DFT results

According to DFT (r2SCAN), RbK2Br3 (space group P1) has a compression modulus of 15 GPa. At the r2SCAN+rVV10 level, the Nb_V defect in V2TiWO8 (space group No. 65) (site fraction 1/4) shows a mean density of states in a window of roughly ±0.4 eV centred on E_F of 0.291 states/eV per atom, a spin polarization near the Fermi level of 76.62 %, a net spin magnetic moment per cell of 7.982 μ_B and a maximum atom-resolved spin moment of 1.787 μ_B. According to DFT (r2SCAN), a neutral P vacancy (site 3 of 3) in In4P3Sb (space group R3m) (32-atom cell) has an avg. 1NN radial relaxation around the defect (+ outward, − inward) of -0.334 angstrom and a largest displacement magnitude among host-lattice atoms of 1.243 angstrom. According to r2SCAN+SOC, the (101) surface of Ti2MoGa2 (space group P4/mbm) (12.1 Å film) has a work function φ of 3.98 eV. According to r2SCAN+D3(BJ)-ATM+SOC, V5Ge (100) (space group No. 65) (t_film = 8.2 Å) has a mean density of states in a window of roughly ±0.2 eV centred on E_F of 0.926 states/eV per atom. At the hybrid DFT (HSE06) level, the neutral Mg_In defect in InAuPt2La3Mg2 (space group No. 38) (supercell size: 36 atoms) shows a mean density of states in a window of roughly ±0.4 eV centred on E_F of 0.574 states/eV per atom. At the MACE-MPA-0 (machine-learned potential) level, Ge substituting for Sn in Cu2HgSnTe4 (space group I-42m) (1 in 4) shows an energy of substitution of 0.34 eV. At the optPBE-vdW level, SnTi4SiN2 (space group No. 187) shows a mean density of states in a window of roughly ±0.4 eV centred on E_F of 0.591 states/eV per atom. According to r2SCAN+SOC, ordered Zr0.8Ti0.2In (110) (space group No. 123) (t_film = 8.7 Å) has a mean density of states in a window of roughly ±0.2 eV centred on E_F of 0.971 states/eV per atom. According to DFT (PBEsol), a neutral K-on-Rb antisite (site 1 of 2) in Rb2KTlI4 (space group P2/m) (32-atom cell, from the pure elements) has a defect formation energy of 0.05 eV. At the hybrid DFT (HSE06) level, the (100) surface of YbMn2Ge2 (space group I4/mmm) (7.8 Å film) (remark: doubtful) shows a work function φ of 3.78 eV. According to hybrid DFT (HSE06), MgHgZn2Te4 (space group Fmm2) has a calculated E_g of 1.80 eV. At the DFT (PBEsol) level, ilmenite-type SnZnO3 (10-11) (t_film = 17.5 Å) shows a surface energy γ of 1.72 J m⁻². At the r2SCAN+D3(BJ)-ATM level, ordered Rb0.6Li0.4I (010) (space group No. 71) (t_film = 9.1 Å) shows an E_vac − E_VBM of 5.46 eV. According to SOGGA, the neutral V_Ni defect (site 1 of 2) in Al6CuAgNi2 (space group No. 156) (40-atom supercell, elemental reference states) has a defect formation energy of 2.05 eV. At the r2SCAN+rVV10 level, a neutral Pd vacancy in PdCu6 (space group R-3m) (28-atom cell, Cu-rich) shows a defect formation energy of 1.18 eV. At the hybrid DFT (HSE06) level, the neutral Cr_Al defect (12-fold site) in Al2CrTa3C2 (space group No. 156) (supercell size: 32 atoms) shows a mean density of states in a window of roughly ±0.4 eV centred on E_F of 0.247 states/eV per atom, a spin polarization near the Fermi level of 3.80 %, a net spin magnetic moment per cell of 12.38 μ_B and a maximum atom-resolved spin moment of 3.705 μ_B. At the r2SCAN+rVV10 level, Ni substituting for Zn in Ag5ZnSb (space group P4/mmm) (1 in 4) shows a mean density of states in a window of roughly ±0.4 eV centred on E_F of 0.388 states/eV per atom. At the SevenNet-0 (machine-learned potential) level, Cs2K2ZnSb2 (space group R-3m) shows a compression modulus of 7 GPa. According to hybrid DFT (HSE06), the (11-20) surface of Ca2Au2PSb (space group P3m1) (8.9 Å film) has an E_vac − E_VBM of 4.17 eV. According to DFT (PBEsol), the neutral Mo_Ta defect in Mo2TaTi (space group No. 123) (32-atom supercell, elemental reference states) has a defect formation energy of -0.04 eV. At the sX-LDA level, AlAuCa (space group No. 157) shows a mean density of states in a window of roughly ±0.4 eV centred on E_F of 0.459 states/eV per atom. According to hybrid DFT (HSE06), the Ca_Y defect in PtRhYSi2 (space group No. 67) (site fraction 1/6) has a mean density of states in a window of roughly ±0.4 eV centred on E_F of 0.253 states/eV per atom. According to DFT (PBEsol), ordered Zr0.2Ti0.8Fe (space group No. 123) has a compression modulus of 201 GPa. According to DFT (PBEsol), PtSrGe (space group No. 198) has a volume per atom of 23.8 Å³ per atom. According to PET-MAD-S 1.6+D3(BJ) (machine-learned potential), CaYIr (space group F-43m) has a heat of formation of -0.46 eV/atom. At the DFT-LDA level, Ag4ZnMgSi2S8 (space group No. 38) shows a volume per atom of 20.0 Å³ per atom. According to DFT (r2SCAN), PtLaAs (110) (space group No. 109) (t_film = 4.5 Å) has a mean distance to the closest neighbouring atom of 2.597 angstrom, a vertical distance between the film's topmost and bottommost nuclei of 3.278 angstrom and a separation of the closest pair of atoms of 2.428 angstrom. According to SevenNet-0 (machine-learned potential), Pb substituting for Ru in RuSn2 (space group I4/mcm) (1 in 8) has an energy of substitution of 2.54 eV. At the DFT (PBEsol) level, Mg6Te5Se (space group No. 12) shows a heat of formation of -0.89 eV/atom. At the DFT (PBEsol) level, Cd substituting for In in Au4Zn3In (space group Pmma) (1 in 4) (remark: doubtful) shows a mean density of states in a window of roughly ±0.4 eV centred on E_F of 0.234 states/eV per atom. According to MACE-MPA-0 (machine-learned potential), Pd substituting for Au (site 2 of 5) in TiAu9 (space group C2/m) (1 in 27) has an energy of substitution of -0.45 eV.